Computed values

interstitial H atom near the interface of Al$_{0.5}$Ga$_{0.5}$N strained in-plane to GaN(0001), 2.6 Å into the Al0.5Ga0.5N from interface 2, the N face, (000-1), of GaN against Al0.5Ga0.5N, bonded to 1 Ga + 1 N at charge +1, bonded to 1 Al + 2 Ga at charge -1 by HSE06 (remark: one site in one model; this method missed its lab check) => E$_t$ − E$_v$ (+1/-1), GaN 2.68 eV, thermodynamic transition level (+1/-1), energy below the conduction band edge of GaN 0.53 eV, E$_t$ − E$_v$ (+1/-1), Al$_{0.5}$Ga$_{0.5}$N 3.08 eV, thermodynamic transition level (+1/-1), energy below the conduction band edge of Al$_{0.5}$Ga$_{0.5}$N 1.07 eV
SiH$_3$N(CH$_3$)$_2$* ⟶ N(CH$_3$)$_2$* + SiH$_3$* on Co/Si-terminated CoSi(100) with a Cp areal density of 1.9 per nm², A = 1.56 nm² by optB88-vdW//rev-vdW-DF2 (remark: the same calculation in rev-vdW-DF2 missed its lab check on clean surfaces' barriers; the clean surface's cell may differ in width) => change in apparent activation energy relative to the clean surface, both measured from the gas phase 0.20 eV
a-In–Ga–Zn–O with cation ratio In:Ga:Zn = 1:4:1, O atom (bonded to 3 Ga; 3.95 Å from the defect) at interstitial H (charge +1; as a hydroxyl; nearest metals Zn at 2.4 Å, Ga at 2.6 Å, In at 2.7 Å, Ga at 2.9 Å and Ga at 3.3 Å) by LAK on r2SCAN geometries (remark: such values missed their lab check; a learned potential made the glass) => C_Q(¹⁷O) 6.22 MHz
amorphous InGaZnO4, O atom (neighbours Ga at 1.87 Å (which has 5 O), In at 1.99 Å (5 O), In at 2.17 Å (6 O); 2.56 Å from the defect) at an O vacancy (charge +2; the missing O was bonded to 2 In and 2 Ga; nearest metals In at 2.2 Å, Ga at 2.3 Å, Ga at 2.4 Å, In at 2.7 Å and Ga at 3.3 Å), 1 eV broadening, energy scale calibrated to ZnO's measured peak by r2SCAN with half a core hole (remark: not checked against measurements; a learned potential made the glass) => absolute height of the 1st of 4 peaks in the oxygen K-edge absorption spectrum 0.61 Mb, O K-edge XANES peak height (absolute cross section, 2nd of 4 peaks) 0.65 Mb, O K-edge XAS peak height (absolute cross section, 3rd of 4 peaks) 1.13 Mb, O K-edge XAS peak cross-section (peak 4 of 4) 0.90 Mb
Pd(111) (clean surface), C atom (in C5MoO5; bonded to O, and to 3 Pd of the surface) of reacted Mo(CO)6 (split into C5MoO5 (on Pd) and CO (on Pd)), adsorbed at an areal density of 0.95/nm² by RPBE ΔSCF on r2SCAN+rVV10 geometries (remark: its lab check passed, but had no case like this; other products may be lower) => E$_B$(C 1s) (E$_F$ = 0, calibrated to one experimental line) 285.56 eV
amorphous Ga-Zn oxide (Ga:Zn = 5:1), Ga atom (bonded to 4 O at 1.83 to 1.88 Å), defect-free, quenched sample 3 by LAK on r2SCAN geometries (remark: such values missed their lab check; a learned potential made the glass) => ⁷¹Ga quadrupolar coupling constant C_Q 11.7 MHz
paratellurite (TeO$_2$), vanadium replacing Te by r2SCAN with HSE06 band edges (remark: such peaks were too low in GaN; this method missed its lab check on levels) => PL band maximum ħω_max for radiative capture of a VBM hole in charge state 0 1.17 eV
nitrided SiO$_2$ on (001) silicon, N atom (bonded to 3 Si at 1.72 to 1.76 Å; 2.7 Å from the defect's centre; 0.3 Å into the amorphous SiO2 from the interface) at a regular Si-Si bond with added NH (charge 0; 0.8 Å into the Si from the interface) in a stack by HSE06 (remark: one small model of the interface) => ground-state intrinsic atomic orbital (IAO) charge on the nitrogen atom -1.12 e
interstitial H in a non-crystalline In-Al-Zn mixed oxide (In:Al:Zn = 3:1:2 by moles of metal), H attached to In (1.86 Å) and a second In (1.97 Å), 2.87 Å from the closest O, charge state q = -1 by r²SCAN (remark: a learned potential made the glass; this method's wavenumbers just missed their lab check) => top harmonic frequency among the H vibrations 1438 cm-1, Bader charge of H -0.45 e
amorphous Hf2Si2O5N2, reaction Si-O + HCl → Si-Cl + H-O of one molecule with one Si-O bond, at one 1.7 Å bond picked as typical, with the attacked Si bonded to 3 O and 1 N, and the leaving O to 2 Si and 1 Hf at angles of 121° and 127° to the bond by r2SCAN+rVV10 (remark: this method missed its lab check on reaction energies; a learned potential made the glass; other bonds change too; the search is unsure in glasses with a metal; the molecule splits at another bond first) => Gibbs free energy of reaction at 25 °C with each gas at 1 bar 3.48 eV, Gibbs free energy of reaction at 400 °C with each gas at 1 bar 4.09 eV, Gibbs free energy of reaction at 900 °C with each gas at 1 bar 4.87 eV
hydroxylated α-cristobalite SiO$_2$(101) (single silanols, 4.9 OH/nm²), reaction O-In(NMe2)2* + H2O → O-In(NMe2)(OH)* + HNMe2 (co-reactant's ligand exchange; following O-H* + In(NMe2)3 → O-In(NMe2)2* + HNMe2; the grafted In is bonded to one O and one OH of the surface), simulation cell of area 1.63 nm² by r2SCAN+rVV10 (remark: not checked against measurements; the starting surface has a lower form) => E$_{ads}$ before reaction (negative = bound) -0.81 eV, overall reaction energy ΔE (isolated reactants → isolated products) -0.18 eV, relative energy of the adsorbed product state before desorption (separated reactants = 0) -1.10 eV, desorption energy E$_{des}$ of the gaseous product 0.92 eV
hydrolysis of the Ge–Si bond in the SiGe cluster model Ge(SiH$_3$)(OH)$_2$-SiH$_3$ by H2O in aqueous solution, neat H₂O, direct path not via an adduct, 6 added explicit H₂O by PBE0-D3(BJ)/SMD//B3LYP-D4 (remark: this method missed its lab check; the change with temperature is unreliable; ωB97M-V's barriers for Ge and SiGe are far above those from measured etch rates) => lg(k/s⁻¹) per bond from Eyring theory in pure H2O at 80 °C -9.8, lg(k/s⁻¹) per bond from Eyring theory in pure H2O at 160 °C -7.5